Crystal  System  Functional  Remark  Isotropic B-11 hyperfine coupling of the atom with the most spin (charge state +1) [MHz]
(V_N + H) complex near the h-BN/monolayer-MoS₂ interface  1.8 Å into the h-BN from interface 1  HSE06+D3(BJ)  one site in one model; its depth differs with its charge; this method missed its lab check  137.6